* LiAgCl2 in I-42d, selenium replacing chlorine (Se_Cl), substitution level 1/16: LDA total magnetization of the cell 1 μ_B, largest single-site spin moment (m_max) 0.353 μ_B